Al(C2H5)3 adsorbate on Al/Cu-terminated η2-CuAl(001) slab (axes b < c < a) by rev-vdW-DF2 (remark: some starts fell apart, so it may be short-lived) → shortest bond from adsorbate Al to surface Cu 2.38 Å, shortest bond from adsorbate Al to surface Al 2.76 Å, shortest bond from adsorbate C to surface Al 2.14 Å, longest Al-C bond length within the adsorbate 2.35 Å, longest C-C bond length within the adsorbate 1.54 Å